First-principles data

| Compound | System | Functional | Remark | log₁₀ k (T = 200 °C, k in s⁻¹) | log₁₀ k (T = 300 °C, k in s⁻¹) | log₁₀ k (T = 400 °C, k in s⁻¹) |
|---|---|---|---|---|---|---|
| P in-diffusion at Co/Si-terminated CoSi2(110) | 1.2 P atoms/nm², from its most stable site on the surface to that up to 2.15 Å deep | rev-vdW-DF2 + harmonic transition-state theory | not checked against measurements; the saddle leads to a state with a displaced host atom | -23.6 | -17.3 | -12.9 |
| outward diffusion of N at the Al-terminated γ-TiAl(110) surface | indices of the four-atom cell, the most weakly bound atom of an adsorbed layer of 4.4 N atoms/nm² (3 per cell), with the others left on the surface, from its most stable site 2.15 to 5 Å deep to that up to 2.15 Å deep | r²SCAN+rVV10 + harmonic transition-state theory on rescaled rev-vdW-DF2 geometries and vibrations | not checked against measurements; the slab may have a lower magnetic state; the shallow and deep sites lie at nearly one depth | -11.2 | -7.0 | -4.0 |
| outward diffusion of O at the stepped Ru(10-15) surface | the most weakly bound atom of an adsorbed layer of 14.8 O atoms/nm² (15 per cell), with the others left on the surface, from its most stable site up to 2.15 Å deep to that on the surface | rev-vdW-DF2 + harmonic transition-state theory | not checked against measurements; the highest saddle may be that of a move along the surface | 5.7 | 7.0 | 7.9 |
| inward diffusion of F at the Ir(111) surface | the most weakly bound atom of an adsorbed layer of 10.3 F atoms/nm² (6 per cell), with the others left on the surface, from its most stable site on the surface to that 2.15 to 4.3 Å deep | rev-vdW-DF2 + harmonic transition-state theory | not checked against measurements; rough, as the saddle is mainly a motion of other atoms; the saddle leads to a state with a displaced host atom | -53.7 | -42.2 | -34.0 |